Calculated properties

At the DFT-r2SCAN level, Co$_3$Si [P6$_3$/mmc, hexagonal] (-1.2% uniaxial strain along [0001]) shows a mean transverse strain ε$_{trans}$ of 0.289 %.